Calculated properties

When Fe2Ru9Cu (P4/mmm) ((001)-plane biaxial strain: -1.5%) is calculated with v2-sregTM, the calculated bandgap energy is 0.00 eV.
We ran HSE06+D3 on CS2 (P4_2/mnm) (4 GPa) and found that its calculated bandgap energy is 2.93 eV.
When Cd2Sn2AsSb3 (C2) (-1.5% biaxial strain in the (100) plane) is calculated with r²SCANh, the calculated bandgap energy is 0.22 eV.
We ran HSE06 on Ba4Ti3O10 (I4/mmm) and found that its calculated bandgap energy is 3.17 eV.
As measured, unstrained InAs (phase not stated) has a band gap of 0.36 eV (300 K, thermal band gap). We ran HSE06 on InAs (Fm-3m) (with the lattice vectors of InSb) and found that its calculated bandgap energy is 0.00 eV.
When La4TiPS2 (P2/m) is calculated with PBEsol, the calculated bandgap energy is 0.00 eV.
When CO2 (C2/c) (at 3 GPa) is calculated with HSE06+D3(BJ), the calculated bandgap energy is 8.43 eV.
When Sr2ScNbO6 (I4/m) (with the lattice vectors of Sr2FeNbO6) is calculated with GW (G0W0 from r²SCAN), the calculated bandgap energy is 4.96 eV.
When C18H12N6NiS4 (P-1) (at 4 GPa) is calculated with r²SCAN+rVV10, the calculated bandgap energy is 1.08 eV.
We ran HSE06 on MgCd2Zn4Te7 (R3m) ((0001)-plane biaxial strain: +1.5%, cell clamped out of plane) and found that its calculated bandgap energy is 1.70 eV.
When InAl7As7P (Cm) (6 GPa) is calculated with r2SCAN, the calculated bandgap energy is 1.54 eV.
We ran rVV10 on CoSb2-type IrN2 and found that its calculated bandgap energy is 0.38 eV.
We ran LDA on C3H5N3O8 (Cmc2_1) ((001)-plane biaxial strain: -1%) and found that its calculated bandgap energy is 3.52 eV.
We ran HSE06 on Ru3Ni3Ge2Si2 (Cm) ((010)-plane biaxial strain: -0.5%) and found that its calculated bandgap energy is 0.00 eV.
We ran optB86b-vdW on PuOs2Si2 (I4/mmm) and found that its calculated bandgap energy is 0.00 eV.
We ran HSEsol on ZnGaSnBi3 (Imm2) (+4.5% shear strain between [001] and [100]) and found that its calculated bandgap energy is 0.00 eV.